Computed values

At the AFQMC level, Al4AsP3 in Pmm2 shows a cohesive energy of 4.212 eV/atom.

According to HSE12, CaPb3F8 in Pm-3m (remark: doubtful: it includes the strain energy of another functional's geometry) has an energy of mixing from CaF2 and PbF2 in the Fm-3m structure of 14.09 meV/atom.